{"compound": "V_O defect in the interface region of a-SiO₂ on a-InGaZnO₄, interface model 2", "system": "6.6 Å into the amorphous InGaZnO4 from interface 1, at a site bonded to 3 Ga + 1 In", "method": "HSE06 hybrid DFT", "remark": "one site in one model", "spin-only total magnetic moment of the supercell, charge state +1 [Bohr magnetons]": 1, "shortest Ga-Ga distance across the vacancy in charge state +1 [Å]": 3.39, "peak single-atom spin from Hirshfeld population analysis, on Ga, in the +1 charge state [Bohr magnetons]": 0.31}
{"compound": "C dangling bond (backed by three Si) with added NH2 near the interface of SiO2 on the polar faces of 4H-SiC", "system": "0.9 Å into the 4H-SiC from interface 2, the C face, (000-1), of 4H-SiC against SiO2", "method": "HSE06 hybrid DFT", "remark": "one site in one model", "spin-only total magnetic moment of the supercell, charge state +1 [Bohr magnetons]": 1, "peak single-atom spin from Hirshfeld population analysis, on N, in the +1 charge state [Bohr magnetons]": 0.43}
{"compound": "interstitial Pt inside the layer in free-standing monolayer 2H-WSe2", "method": "HSE06 hybrid DFT", "remark": "the same atoms are lower as another defect; such sites, shapes and spins missed their lab check", "net spin magnetic moment (q = +1) [Bohr magnetons]": 1, "separation between the Pt atom and its closest neighbour, Se, for q = +1 [Å]": 2.29, "Δz of Pt above the outermost atomic plane (q = +1) [Å]": 0.08, "QB(Pt) at q = +1 [e]": -0.52, "net spin magnetic moment (q = 0) [Bohr magnetons]": 0.0, "separation between the Pt atom and its closest neighbour, Se, for q = 0 [Å]": 2.33}
{"compound": "Si₄O₅N₂/Si(001) interface with a nearby oxygen vacancy", "system": "4.3 Å into the amorphous Si4O5N2 from interface 1, at a site bonded to 2 Si", "method": "HSE06 hybrid DFT", "remark": "one site in one model", "spin-only total magnetic moment of the supercell, charge state +1 [Bohr magnetons]": 1, "shortest Si-Si distance across the vacancy in charge state +1 [Å]": 4.02, "peak single-atom spin from Hirshfeld population analysis, on Si, in the +1 charge state [Bohr magnetons]": 0.62}
{"compound": "h-BN (monolayer, freestanding) with Ge_B and an adjacent H adatom", "method": "HSE06 hybrid DFT", "remark": "such sites, shapes and spins missed their lab check", "net spin magnetic moment (q = +1) [Bohr magnetons]": 1, "separation between the Ge atom and its closest neighbour, N, for q = +1 [Å]": 1.79, "QB(Ge) at q = +1 [e]": 1.61, "separation between the H atom and its closest neighbour, N, for q = +1 [Å]": 1.02, "QB(H) at q = +1 [e]": 0.43, "net spin magnetic moment (q = 0) [Bohr magnetons]": 0.0}
{"compound": "single Cu atom inserted into the a-Si:H network at 10 at.% H", "system": "charge 0, mean over cells' lowest sites", "method": "r2SCAN meta-GGA", "remark": "a learned potential made the glass; charge or spin leaves the guest in some cells", "total magnetisation [Bohr magnetons]": 1}
{"compound": "an adatom of Al on free-standing monolayer 2H-MoTe2", "method": "HSE06 hybrid DFT", "remark": "the spin is unsure; may be a broken-symmetry spin state; such sites, shapes and spins missed their lab check", "net spin magnetic moment (q = -1) [Bohr magnetons]": 0.0}
{"compound": "three-coordinated Si defect (2 × Si, 1 × O neighbors) near the interface of Si(001) with HfSiO₄", "system": "0.6 Å into the Si from interface 2, the lower (001) face of Si against HfSiO4", "method": "HSE06 hybrid DFT", "remark": "one site in one model", "spin-only total magnetic moment of the supercell, charge state -1 [Bohr magnetons]": 0.00, "nearest-neighbour distance of the Si atom (Si–O), q = -1 [Å]": 1.706, "IAO atomic charge of Si for the defect in charge state -1 [e]": 0.17}
{"compound": "Hf_Mo–V_S complex in free-standing monolayer 2H-MoS₂", "method": "HSE06 hybrid DFT", "remark": "the spin is unsure; such sites, shapes and spins missed their lab check", "net spin magnetic moment (q = 0) [Bohr magnetons]": 2}
{"compound": "Zr_W defect in a free-standing 2H-WS₂ monolayer", "method": "HSE06 hybrid DFT", "remark": "the spin is unsure; such sites, shapes and spins missed their lab check", "net spin magnetic moment (q = +1) [Bohr magnetons]": 1}
{"compound": "near-interface Ge dangling bond with three Ge–Si back bonds in the SiO₂/unstrained Si₀.₇₅Ge₀.₂₅(001) system", "system": "0.6 Å into the Si0.75Ge0.25 from interface 2", "method": "HSE06 hybrid DFT", "remark": "one site in one model", "spin-only total magnetic moment of the supercell, charge state 0 [Bohr magnetons]": 1, "nearest-neighbour distance of the Ge atom (Ge–Si), q = 0 [Å]": 2.344, "IAO atomic charge of Ge for the defect in charge state 0 [e]": -0.09, "peak single-atom spin from Hirshfeld population analysis, on Ge, in the 0 charge state [Bohr magnetons]": 0.59}
{"compound": "Si dangling bond (backed by three O) near the interface of SiO2 on Si(001) under 1.5% biaxial tension", "system": "3.6 Å into the amorphous SiO2 from interface 2", "method": "HSE06 hybrid DFT", "remark": "one site in one model", "spin-only total magnetic moment of the supercell, charge state +1 [Bohr magnetons]": 0.00, "nearest-neighbour distance of the Si atom (Si–O), q = +1 [Å]": 1.552, "IAO atomic charge of Si for the defect in charge state +1 [e]": 1.93}